Simulation summary

We ran r2SCAN on an O atom (bonded to 1 In and 3 Zn; 2.54 Å from the defect) at interstitial H (charge -1; as H on metal; nearest metals In at 1.9 Å, Zn at 1.9 Å, Zn at 2.4 Å, In at 2.5 Å and Ga at 3.2 Å) in non-crystalline In–Ga–Zn oxide with [In]:[Ga]:[Zn] = 5:1:6 (remark: such values missed their lab check; a learned potential made the glass; usually not the lowest form at this charge) and found that its C_Q(¹⁷O) is 3.71 MHz and its asymmetry parameter η of the electric field gradient tensor is 0.36.